Calculated properties

Q: What does r²SCAN+rVV10 give for P4_12_12 TeO2(100) grown on C2/c Al2Ge2O7(100)?
A: The ideal work of separation (W_sep) is 0.90 J/m^2, the minimum interfacial distance is 1.77 Å and the interface dipole potential is -2.06 eV.